| crystal | case | functional | remark | ¹⁷O quadrupole coupling C_Q (eQV_zz/h) [MHz] |
|---|---|---|---|---|
| amorphous InGaZnO4 (cooled at 270 K/ps) | O atom (bonded to 1 In and 2 Ga; 3.39 Å from the defect) at an O vacancy holding one H (charge +1; as H on metal; the missing O was bonded to 1 In, 1 Ga and 2 Zn; nearest metals Ga at 1.9 Å, Zn at 2.0 Å, In at 2.1 Å, Zn at 2.6 Å and Ga at 3.5 Å) | LAK on r2SCAN geometries | such values missed their lab check; a learned potential made the glass | 4.55 |